Simulation summary

TiN (100), bare, reaction [C5H4N]* + Mo(cht)(CO)3 → [C5H4N]Mo(cht)(CO)2* + CO (Mo(cht)(CO)3 = tricarbonyl(cycloheptatriene)molybdenum) at a full inhibitor layer of pyridine (bound by pyridine → C5H4N* + ½ H2; 4.5 per nm²), less one molecule per cell,, 1.78 nm² periodic slab, gas held at 10 Pa | transition-state theory on rev-vdW-DF2//r2SCAN+rVV10 (remark: not checked against measurements; a spectator ligand has slipped on or left its metal; its electronic state is in doubt; with estimated vibrations) | log k (base 10, k in s⁻¹) for the surface reaction from the adsorbed state at 250 °C: -17.2